DFT results

We ran r2SCAN+SOC + Boltzmann transport with a constant relaxation time on L10 PtZn (space group P4/mmm) (r2SCAN structure) (remark: the same calculation in r2SCAN missed its lab check on Hall coefficients for a constant mean free path) and found that its ordinary weak-field Hall coefficient at 295 K (negative if electron-like) (field along a) is -0.223 ×10⁻¹⁰ m³/C, its ordinary weak-field Hall coefficient at 295 K (negative if electron-like) (field along c) is 1.79 ×10⁻¹⁰ m³/C and its ordinary weak-field Hall coefficient at 295 K (negative if electron-like) (averaged over directions) is 0.448 ×10⁻¹⁰ m³/C.